Calculated properties

1. Nb3Mo4 [I4/mmm]: r²SCAN ωp 7.37 eV, rms Fermi velocity ⟨v_F²⟩^(1/2) 7.93 ×10⁵ m/s, ρ0λ product 7.65 ×10⁻¹⁶ Ω m², smallest principal plasma frequency 6.83 eV, max. plasma freq. 7.62 eV, ρλ product along the best axis 7.17 ×10⁻¹⁶ Ω m²
2. NiPdCuSn [I-4m2, tetragonal]: r²SCAN ωp 6.61 eV, rms Fermi velocity ⟨v_F²⟩^(1/2) 7.70 ×10⁵ m/s, ρ0λ product 9.55 ×10⁻¹⁶ Ω m², smallest principal plasma frequency 5.80 eV, max. plasma freq. 7.99 eV, ρλ product along the best axis 6.89 ×10⁻¹⁶ Ω m²